Formula & Space group & Theory & Shear modulus G [GPa] & Elastic modulus (E) [GPa] & lab value \\
\hline
NaAgF4 & #140 & r²SCAN & 23 & 58 & - \\
LiPtAl2 & #225 & GGA-PBEsol & 66 & 170 & - \\
BaSnO2S & #123 & r2SCAN+rVV10 & 69 & 171 & - \\
DyTaN2 & #194 & r²SCAN & 177 & 435 & - \\
TlLa2NbW2O12 & #15 & r²SCAN & 29 & 78 & - \\
GaAl3 & #194 & r²SCAN & 23 & 62 & - \\
cotunnite-type CaF2 & - & r²SCAN & 36 & 95 & CaF2 (Fm-3m): Young's modulus = 96.5 GPa (single crystal); CaF2 (cubic, Fm-3m): shear modulus = 42 GPa (polycrystal, 293 K) \\
Rh2VO6 & #136 & r²SCAN & 97 & 260 & - \\
YMgSi2O5N & #5 & r²SCAN & 94 & 233 & - \\
HfCu3 & #225 & r²SCAN & 28 & 80 & - \\
ZrMo6S8 & #2 & r²SCAN & 44 & 109 & - \\
SmY2Ta3O12 & #15 & r²SCAN & 75 & 195 & - \\
Ag3Pb2Sn3P6 & I-43m & r²SCAN & 28 & 71 & - \\
(SF3)(BF4) & Pnma & r²SCAN & 5 & 13 & - \\
Na6ZnO4 & #186 & r²SCAN & 30 & 79 & - \\
In2ZrS5 & #164 & r2SCAN+rVV10 & 23 & 58 & - \\
spinel CuAl5S8 & - & r²SCAN & 51 & 130 & - \\
Ir2GaAl & #225 & r²SCAN & 93 & 249 & - \\
Ca2Ga2O5 & Ima2 & r²SCAN & 69 & 178 & - \\
TiZnAl6 & P4/mmm & r²SCAN & 43 & 112 & - \\
DyCu4Ag & #216 & GGA-PBEsol & 48 & 128 & - \\
Ni(BrO3)2 & #4 & r2SCAN+U & 20 & 50 & - \\
MgOsSe4 & Pna21 & r²SCAN & 58 & 145 & - \\
SrZn2Sb2 & #164 & r2SCAN+rVV10 & 17 & 45 & - \\